Computed values

A neutral Al vacancy in NbCo2Al (space group P4/mmm) (32-atom cell) was studied in PBEsol, where its electronic density of states near the Fermi level (within about 0.4 eV) equals 0.936 states/eV per atom. HfMoC (space group P3m1) was studied in PBE, where its lowest zone-center optical phonon frequency (negative if imaginary) equals 123.7 1/cm. The (010) face of indium gallium arsenide InGa2As3 (space group Cmc21, orthorhombic) (3.5 Å film) was studied in PBEsol, where its VBM depth below vacuum equals 5.21 eV. Within HSEsol, diamond-cubic germanium(111) surface (space group Fd-3m, cubic) (13.3 Å film, hydrogen-capped) is found to have a calculated minimum direct band gap of 0.850 eV. An In(Pd) center (next to 4 Li, 1 Mg, 3 Mn and 6 Pd) in Li2MgMnPd4 intermetallic (space group R-3m, rhombohedral) (25% In) was studied in PBEsol, where its cell length a equals 4.369 Å, its c-axis length equals 21.64 Å, its average of the 14 shortest interatomic distances from the doping site equals 2.872 Å and its per-atom volume change ΔV/V0 equals 7.409 %. TiV3O8 (space group P2/m) was studied in vdW-DF2 (remark: doubtful: it includes the strain energy of another functional's geometry), where its E_f equals -2.84 eV atom⁻¹. The (110) face of tantalum pentoxide (Ta2O5) (space group Cmmm, orthorhombic) (11.0 Å film) was studied in PBEsol, where its VBM depth below vacuum equals 6.51 eV. Within PBEsol, a neutral V(Al) center (site 1 of 6) in CoPt3Al6 intermetallic (space group P3m1, trigonal) (30-atom cell, from the pure elements) is found to have an energy of formation of 3.15 eV.